| Formula | System | Functional | Remark | Result |
|---|---|---|---|---|
| Al2O3 on In0.5Ga0.5As(110) | As atom (bonded to 1 Si at 2.34 Å, 1 Ga at 2.54 Å and 1 In at 2.73 Å; bonded to the added Si; 0.6 Å into the In0.5Ga0.5As from the interface) at a Ga dangling bond (backed by three As) with Si in place of the Ga (charge +2; 1.4 Å into the In0.5Ga0.5As from the interface) in a stack | r2SCAN ΔSCF on HSE06 geometries | atoms' shifts narrowly missed their lab check; one small model of the interface; the alloy is an ordered stand-in | ΔBE(As 3d) vs. the interior average of defect-free In0.5Ga0.5As 0.73 eV |
| cubic AlAs | S_As center, charge +1, atom: As with 4 Al at 2.44 to 2.48 Å, 4.0 Å from the defect | PBEsol ΔSCF on r2SCAN geometries | such values missed their lab check; one k-point can split like atoms by about 0.3 eV | change in arsenic 3d binding energy from its perfect-crystal value 0.34 eV |
| zincblende GaAs | Te_As–B_Ga center, charge +1, atom: As with 1 B at 2.15 Å and 3 Ga at 2.49 to 2.50 Å, 2.1 Å from the defect | PBEsol ΔSCF on r2SCAN geometries | such values missed their lab check; one k-point can split like atoms by about 0.3 eV | change in arsenic 3d binding energy from its perfect-crystal value 0.45 eV |